## La2Y3Ir2 (No. 12)
r²SCAN results
nearest neighbours (Y–Ir): 2.82 Å
nearest neighbours (La–Ir): 2.85 Å

## URh2Zn20 (No. 227)
r²SCAN results
nearest neighbours (Rh–Zn): 2.50 Å
nearest neighbours (Zn–Zn): 2.60 Å
nearest neighbours (U–Zn): 3.05 Å

## MgAgSb (No. 62)
r²SCAN results
nearest neighbours (Ag–Sb): 2.80 Å
nearest neighbours (Mg–Sb): 2.84 Å

## RbLu2CuSeS3 (No. 63)
r²SCAN results
nearest neighbours (Cu–S): 2.32 Å
nearest neighbours (Cu–Se): 2.41 Å
nearest neighbours (Lu–S): 2.67 Å
nearest neighbours (Rb–Se): 3.21 Å